Computed values

When PtIn2GeS5 (No. 63) is calculated with PET-MAD, harmonic, on a structure that the potential relaxed and DFT didn't, the minimum optical mode frequency at Γ from a machine-learning force field (MLFF, imaginary modes negative) is 18 1/cm, the MLIP highest zone-center phonon frequency without the non-analytical correction is 398 1/cm, the MLIP-predicted frequency of the softest cell-doubling mode (negative for an unstable mode) is 15 1/cm, the largest imaginary phonon frequency from a machine-learning potential (given as negative, 0 if none) is 0 1/cm, the upper limit of the phonon spectrum predicted by an ML potential is 399 1/cm and the average phonon frequency from a machine-learning interatomic potential is 202 1/cm.
When LaAgMgSe3 (Pnma) is calculated with PET-MAD, harmonic, on a structure that the potential relaxed and DFT didn't, the minimum optical mode frequency at Γ from a machine-learning force field (MLFF, imaginary modes negative) is 28 1/cm, the MLIP highest zone-center phonon frequency without the non-analytical correction is 248 1/cm, the MLIP-predicted frequency of the softest cell-doubling mode (negative for an unstable mode) is 16 1/cm, the largest imaginary phonon frequency from a machine-learning potential (given as negative, 0 if none) is 0 1/cm, the upper limit of the phonon spectrum predicted by an ML potential is 256 1/cm and the average phonon frequency from a machine-learning interatomic potential is 126 1/cm.
When Ga3Te2 (No. 164) is calculated with PET-MAD, harmonic, on a structure that the potential relaxed and DFT didn't, the minimum optical mode frequency at Γ from a machine-learning force field (MLFF, imaginary modes negative) is 2 1/cm, the MLIP highest zone-center phonon frequency without the non-analytical correction is 290 1/cm, the MLIP-predicted frequency of the softest cell-doubling mode (negative for an unstable mode) is 1 1/cm, the largest imaginary phonon frequency from a machine-learning potential (given as negative, 0 if none) is 0 1/cm, the upper limit of the phonon spectrum predicted by an ML potential is 290 1/cm and the average phonon frequency from a machine-learning interatomic potential is 131 1/cm.
When In3Ge2 (P-3m1) is calculated with PET-MAD, harmonic, on a structure that the potential relaxed and DFT didn't, the minimum optical mode frequency at Γ from a machine-learning force field (MLFF, imaginary modes negative) is 4 1/cm, the MLIP highest zone-center phonon frequency without the non-analytical correction is 296 1/cm, the MLIP-predicted frequency of the softest cell-doubling mode (negative for an unstable mode) is -27 1/cm, the largest imaginary phonon frequency from a machine-learning potential (given as negative, 0 if none) is -27 1/cm and the upper limit of the phonon spectrum predicted by an ML potential is 296 1/cm.
When Li2Sc3P3S (P3m1) is calculated with a learned potential, harmonic, on a structure that the potential relaxed and DFT didn't, the minimum optical mode frequency at Γ from a machine-learning force field (MLFF, imaginary modes negative) is 39 1/cm, the MLIP highest zone-center phonon frequency without the non-analytical correction is 474 1/cm, the MLIP-predicted frequency of the softest cell-doubling mode (negative for an unstable mode) is 18 1/cm, the largest imaginary phonon frequency from a machine-learning potential (given as negative, 0 if none) is 0 1/cm, the upper limit of the phonon spectrum predicted by an ML potential is 546 1/cm and the average phonon frequency from a machine-learning interatomic potential is 274 1/cm.
We ran PET-MAD, harmonic, on a structure that the potential relaxed and DFT didn't on Sn2BiF (No. 11) and found that its minimum optical mode frequency at Γ from a machine-learning force field (MLFF, imaginary modes negative) is 31 1/cm, its MLIP highest zone-center phonon frequency without the non-analytical correction is 213 1/cm, its MLIP-predicted frequency of the softest cell-doubling mode (negative for an unstable mode) is 19 1/cm, its largest imaginary phonon frequency from a machine-learning potential (given as negative, 0 if none) is 0 1/cm, its upper limit of the phonon spectrum predicted by an ML potential is 357 1/cm and its average phonon frequency from a machine-learning interatomic potential is 124 1/cm.
When MnTi2GeO6 (No. 147) is calculated with PET-OMat, harmonic, on a structure that the potential relaxed and DFT didn't, the minimum optical mode frequency at Γ from a machine-learning force field (MLFF, imaginary modes negative) is 74 1/cm, the MLIP highest zone-center phonon frequency without the non-analytical correction is 701 1/cm, the MLIP-predicted frequency of the softest cell-doubling mode (negative for an unstable mode) is 40 1/cm, the largest imaginary phonon frequency from a machine-learning potential (given as negative, 0 if none) is 0 1/cm, the upper limit of the phonon spectrum predicted by an ML potential is 704 1/cm and the average phonon frequency from a machine-learning interatomic potential is 339 1/cm.
When Ag2InSbO6 (No. 48) is calculated with PET-OMat, harmonic, on a structure that the potential relaxed and DFT didn't, the minimum optical mode frequency at Γ from a machine-learning force field (MLFF, imaginary modes negative) is 53 1/cm, the MLIP highest zone-center phonon frequency without the non-analytical correction is 629 1/cm, the MLIP-predicted frequency of the softest cell-doubling mode (negative for an unstable mode) is 48 1/cm, the largest imaginary phonon frequency from a machine-learning potential (given as negative, 0 if none) is 0 1/cm, the upper limit of the phonon spectrum predicted by an ML potential is 629 1/cm and the average phonon frequency from a machine-learning interatomic potential is 285 1/cm.
We ran PET-MAD, harmonic, on a structure that the potential relaxed and DFT didn't on Hf2GeN4 (No. 51) and found that its minimum optical mode frequency at Γ from a machine-learning force field (MLFF, imaginary modes negative) is 78 1/cm, its MLIP highest zone-center phonon frequency without the non-analytical correction is 806 1/cm, its MLIP-predicted frequency of the softest cell-doubling mode (negative for an unstable mode) is 34 1/cm, its largest imaginary phonon frequency from a machine-learning potential (given as negative, 0 if none) is 0 1/cm, its upper limit of the phonon spectrum predicted by an ML potential is 826 1/cm and its average phonon frequency from a machine-learning interatomic potential is 395 1/cm.
We ran PET-OMat, harmonic, on a structure that the potential relaxed and DFT didn't on SrLa2MnO6 (No. 14) and found that its minimum optical mode frequency at Γ from a machine-learning force field (MLFF, imaginary modes negative) is 50 1/cm, its MLIP highest zone-center phonon frequency without the non-analytical correction is 599 1/cm, its MLIP-predicted frequency of the softest cell-doubling mode (negative for an unstable mode) is 30 1/cm, its largest imaginary phonon frequency from a machine-learning potential (given as negative, 0 if none) is 0 1/cm, its upper limit of the phonon spectrum predicted by an ML potential is 599 1/cm and its average phonon frequency from a machine-learning interatomic potential is 288 1/cm.
When PdSnGe (No. 156) is calculated with PET-MAD, harmonic, on a structure that the potential relaxed and DFT didn't, the minimum optical mode frequency at Γ from a machine-learning force field (MLFF, imaginary modes negative) is 7 1/cm, the MLIP highest zone-center phonon frequency without the non-analytical correction is 284 1/cm, the MLIP-predicted frequency of the softest cell-doubling mode (negative for an unstable mode) is 3 1/cm, the largest imaginary phonon frequency from a machine-learning potential (given as negative, 0 if none) is 0 1/cm, the upper limit of the phonon spectrum predicted by an ML potential is 284 1/cm and the average phonon frequency from a machine-learning interatomic potential is 143 1/cm.
When BiSc3O6 (No. 14) is calculated with PET-MAD, harmonic, on a structure that the potential relaxed and DFT didn't, the minimum optical mode frequency at Γ from a machine-learning force field (MLFF, imaginary modes negative) is -14 1/cm, the MLIP highest zone-center phonon frequency without the non-analytical correction is 696 1/cm, the MLIP-predicted frequency of the softest cell-doubling mode (negative for an unstable mode) is -12 1/cm, the largest imaginary phonon frequency from a machine-learning potential (given as negative, 0 if none) is -14 1/cm and the upper limit of the phonon spectrum predicted by an ML potential is 713 1/cm.